Computed values

Compound	Space group	System	Functional	Density of states N(E) averaged over approximately E$_{F}$ ± 0.4 eV [states/eV per atom]
Ti$_{3}$NbMn$_{4}$	Pmmm, #47	Cd$_{\mathrm{Mn}}$ center (next to 4 Nb and 4 Ti), doped with 25% cadmium	HSE06	0.506